Computed values

Q: What does r2SCAN+rVV10 on rescaled rev-vdW-DF2 geometries give for a single N_Ru defect on a site 2.3 Å under the stepped (10-15) surface of Ru (N displaced from the lattice site after relaxation) (remark: the same calculation in rev-vdW-DF2 missed its lab check on pure metals)?
A: The ΔE_sub (N from NH3(g) − 3/2 H2(g), Ru to Ru(s)) is 2.12 eV and the energy of segregation from the corresponding site 3.9 Å deep to this site (negative if favorable) is -1.67 eV.

Task: estimate the RPBE on rescaled rev-vdW-DF2 geometries result for I in place of one N atom in the top plane of the N-terminated ε-TaN(10-11) surface (I displaced from the lattice site after relaxation) (remark: the same calculation in rev-vdW-DF2 missed its lab check on pure metals; metastable, as the impurity lies lower away from the site).
Answer: substitution energy (I taken from gaseous HI minus ½ H2, N returned to gaseous NH3 minus 3/2 H2) -0.30 eV and energy of segregation from the corresponding site 4.8 Å deep to this site (negative if favorable) -10.71 eV

Q: What does rev-vdW-DF2 give for Cl substituting for one Pd atom in the first layer of the Pd(111) surface (Cl displaced from the lattice site after relaxation) (remark: this method missed its lab check on pure metals)?
A: The Cl_Pd defect formation energy with chemical potentials fixed by gas-phase HCl minus ½ H2 for Cl and the elemental solid for Pd is -0.12 eV and the energy of segregation from the corresponding site 4.5 Å deep to this site (negative if favorable) is -2.17 eV.

Task: estimate the RPBE on rescaled rev-vdW-DF2 geometries result for Zn in place of one Ni atom 3.3 Å below the Ni/Si-terminated NiSi(010) surface (axes b < a < c) (remark: the same calculation in rev-vdW-DF2 missed its lab check on pure metals).
Answer: E_sub (Zn from Zn(s), Ni to FM Ni(s)) 1.99 eV and energy of segregation from the corresponding site 5.0 Å deep to this site (negative if favorable) -0.05 eV

Q: What does rev-vdW-DF2 give for N in place of one Ti atom in the top plane of the Si/Ti-terminated C54-TiSi2(131) surface (axes a < b < c, N relaxes off the site) (remark: this method missed its lab check on pure metals; metastable, as the impurity lies lower away from the site)?
A: The ΔE_sub (N from NH3(g) − 3/2 H2(g), Ti to Ti(s)) is 1.67 eV and the energy of segregation from the corresponding site 4.6 Å deep to this site (negative if favorable) is -2.55 eV.

Task: estimate the r2SCAN+rVV10 on rescaled rev-vdW-DF2 geometries result for Zn in place of one Si atom 4.5 Å below the Mo/Si-terminated tetragonal MoSi2(110) surface (remark: the same calculation in rev-vdW-DF2 missed its lab check on pure metals).
Answer: E_sub (Zn replacing Si, solid Zn and Si as references) 1.22 eV

Q: What does r2SCAN+rVV10 on rescaled rev-vdW-DF2 geometries give for O substituting for one Al atom at a depth of 5.3 Å in Al-terminated Al3Ta(110) (O displaced from the lattice site after relaxation) (remark: the same calculation in rev-vdW-DF2 missed its lab check on pure metals)?
A: The energy to replace one aluminum atom with oxygen, using gaseous H2O minus H2 as the source and solid aluminum as the sink is 2.57 eV.

Task: estimate the RPBE on rescaled rev-vdW-DF2 geometries result for In in place of one Al atom 2.1 Å below the Al/Co-terminated CoAl(110) surface (remark: the same calculation in rev-vdW-DF2 missed its lab check on pure metals; run without spin, though it may be magnetic).
Answer: ΔE_sub (In from InH3(g) − 3/2 H2(g), Al to Al(s)) 0.46 eV and energy of segregation from the corresponding site 4.1 Å deep to this site (negative if favorable) -0.04 eV

Task: estimate the rev-vdW-DF2 result for Hf in place of one Cu atom 1.8 Å below the Cu(100) surface (remark: this method missed its lab check on pure metals).
Answer: E_sub (Hf replacing Cu, solid Hf and Cu as references) 0.01 eV and energy of segregation from the corresponding site 5.4 Å deep to this site (negative if favorable) -0.12 eV

Task: estimate the RPBE on rescaled rev-vdW-DF2 geometries result for substitutional Ni at the Cu site 3.5 Å below the Al-terminated θ-CuAl2(001) surface (remark: the same calculation in rev-vdW-DF2 missed its lab check on pure metals).
Answer: substitutional formation energy referenced to ferromagnetic solid Ni and to solid Cu -1.00 eV

Task: estimate the rev-vdW-DF2 result for Ta in place of one Ti atom in the top plane of the Ti(0001) surface (remark: this method missed its lab check on pure metals; magnetic, but relaxed without spin).
Answer: E_sub (Ta replacing Ti, solid Ta and Ti as references) 0.46 eV

Q: What does r2SCAN+rVV10 on rescaled rev-vdW-DF2 geometries give for Hf in place of one Si atom in the top plane of the Si-terminated CoSi2(111) surface (remark: the same calculation in rev-vdW-DF2 missed its lab check on pure metals; the thin clean slab is slightly more stable with its upper planes slid)?
A: The E_sub (Hf replacing Si, solid Hf and Si as references) is 0.24 eV and the energy of segregation from the corresponding site 6.1 Å deep to this site (negative if favorable) is -0.36 eV.